According to r²SCAN+rVV10, a C atom (in a molecule with no bond to the surface; bonded to O and Ru; one of 3 alike) of intact adsorbed tricarbonyl(2,3-dimethylbutadiene)ruthenium on hydroxylated (0001) surface of α-Al2O3 with a bridging OH density of 15.3 nm⁻² (at a coverage of 0.73/nm²) has a bond length C-O of 1.15 Å, a bond length C-Ru of 1.91 Å and a height above the adsorbate-free surface's top heavy atom of 6.0 Å.
At the dielectric-dependent r²SCAN hybrid on r²SCAN geometries level, interstitial copper atom at a 90° Shockley partial dislocation in cubic germanium (Ge) in Fd-3m (Burgers vector 1/6⟨112⟩, line along ⟨110⟩, glide plane (111), core structure: glide set, with the single-period reconstruction, one defect per 16.1 Å of line) (remark: the same calculation in r2SCAN missed its lab check in Si; the clean core has a lower form, which was corrected for; an electronic state is unsure) shows a binding energy to the dislocation (positive if they attract, Fermi level at mid-gap, charge -1 at the core and +1 in the bulk) of 0.78 eV.
According to r²SCAN on r²SCAN+rVV10 geometries, a surface Cl atom (bonded to Hf of the adsorbate; level with the adsorbate-free surface's top heavy atom) beside reacted Hf(NMe2)4 (turned into C8H24ClHfN4 (with Cl from the slab, on Si)) on Si0.5Ge0.5(100)-(2×1):Cl with one Cl per dimer atom (at a coverage of 0.82/nm²) (remark: one random arrangement of the alloy; other products may be lower) has a Bader charge of Cl (ground state) of -0.70 e and a Bader charge of Cl (with the core hole, counting its charge) of -0.04 e.
At the rev-vdW-DF2 level, an ordered monolayer of the alcohol C4H10O (R-OH → RO* + H*, R = butyl, H* on a surface anion) on bare (100) surface of MgO (areal density 3.79 nm⁻², 1-molecule supercell) (remark: this kind of calculation missed its lab check; protons moved, so the layer isn't quite the equation's product) shows a monolayer thickness (from the uncoated surface's top atom to the molecules', not counting H) of 4.9 Å.